First-principles data

mitrofanovite Pt3Te4 (R-3m), yttrium on the platinum site (next to 6 Te), 1/21 substitution
functional: DFT-PBEsol
remark: doubtful
substitution energy E_sub: -0.4 eV

KYTe2 (R-3m), Sb substituting for Te, 1 in 14
functional: DFT (r2SCAN)
lattice constant a: 4.471 Å
length of lattice vector c: 24.73 Å
doped-site bond distance d_avg, averaged over the 6 nearest neighbours: 3.290 Å
relative change in volume per atom: -0.071 %

TaMo2CrN2 (P4mm)
functional: MS0
near-Fermi-level density of states (DOS, window half-width ≈ 0.4 eV): 0.331 states/eV per atom
spin polarization near the Fermi level: 6.92 %
highest spin magnetic moment among all atomic sites: 2.129 Bohr magnetons

MoNb2S5Se (Cm)
functional: HSE06+D3(BJ)
mean atomic volume: 18 A^3/atom

Co4MnNi4, (100) surface slab, thickness ≈ 11 Å, indices referred to the ordered cell, Pt substituted for the outermost Ni
functional: HSEsol
near-Fermi-level density of states (DOS, window half-width ≈ 0.2 eV): 0.219 states/eV per atom
spin polarization near the Fermi level: -5.76 %
highest spin magnetic moment among all atomic sites: 3.979 Bohr magnetons

FMnO3Sr2 (P4/nmm)
functional: hybrid DFT (HSE06)
remark: not the ground state; doubtful
calculated energy band gap: 1.1 eV

O4RhTa(001) slab (P2/c), 7.7 Å thick
functional: HSE12s
electron affinity (EA): 5.1 eV

NaLuO2 (R-3m), (11-20) surface, 9.9 Å film
functional: HSE12
IP: 5.4 eV

antifluorite lithium sulphide(110) slab, 12.0 Å thick
functional: HSE06@PBE
electron affinity (EA): 1.6 eV

Al4InLa2Zn3 (P-4m2), neutral indium on the lanthanum site, 30 atoms per supercell
functional: vdW-DF3-opt1
near-Fermi-level density of states (DOS, window half-width ≈ 0.4 eV): 0.333 states/eV per atom

CoNiTiZn(100) slab (I-4m2), 3.8 Å thick
functional: DFT-PBEsol
calculated energy band gap: 0.0 eV

CaMnCl6 (C2), sheet, 1 layer
functional: HISS
IP: 9.3 eV

Ni2PdSc3 (P4/mmm), iron on the nickel site, 1/8 substitution
functional: hybrid DFT (HSE06)
substitution energy E_sub: 1.6 eV

AlFe4Hf (F-43m), neutral vacant iron site, 24 atoms per supercell
functional: hybrid DFT (HSE06)
near-Fermi-level density of states (DOS, window half-width ≈ 0.4 eV): 0.496 states/eV per atom
spin polarization near the Fermi level: -28.89 %
total magnetic moment per cell: 35.15 Bohr magnetons
highest spin magnetic moment among all atomic sites: 2.826 Bohr magnetons

normal spinel nickel aluminum oxide
functional: DFT (r2SCAN)
remark: doubtful: the cells may be in different spin or electronic states, so their differences needn't come from the stated change
near-Fermi-level density of states (DOS, window half-width ≈ 0.4 eV): 0.430 states/eV per atom
highest spin magnetic moment among all atomic sites: 1.625 Bohr magnetons

ClO2U, 2D sheet
functional: TASK
IP: 5.9 eV